First-principles data

crystal & system & theory & remark & IR intensity per cell summed over both in-plane directions [km/mol] \\
\hline
α-cristobalite SiO$_2$(101) surface with 4.9 single silanol groups per nm² & band of the bend of OH bonded to Si (mixed with the motion of the slab's own bonds; the higher in wavenumber of 2 such; one mode per cell) at the reacting site before the step O-H* + Si(nPr)Cl3 → O-Si(nPr)Cl2* + HCl, in-plane cell area of 1.6 nm² & GGA-PBEsol & not checked against measurements; rough, from few k-points & 100 \\